[r2SCAN+rVV10] Sb2 Se2 Te1 [R-3m, rhombohedral], +2% biaxial strain in the (0001) plane, other dimensions held (remark: without LO-TO splitting): highest zone-center phonon = 185 cm-1